Calculated properties

When an O atom (neighbours Zn at 1.87 Å (which has 4 O), In at 2.06 Å (5 O), In at 2.13 Å (6 O)) in amorphous InGaZnO4 of low density (5.53 g/cm³) (defect-free, quenched sample 2, 1 eV broadening, energy scale calibrated to ZnO's measured peak) is calculated with r2SCAN with half a core hole (remark: such values missed their lab check; a learned potential made the glass), the O K-edge absorption threshold (taken at a cross-section of 0.25 Mb) is 531.49 eV, the O K-edge XAS centroid (528–548 eV) is 538.46 eV, the energy of the 1st of 3 peaks in the oxygen K-edge X-ray absorption spectrum is 534.2 eV, the energy position of oxygen K-edge XANES peak 2 of 3 is 537.4 eV and the energy of the 3rd of 3 absorption maxima at the oxygen K edge is 539.4 eV.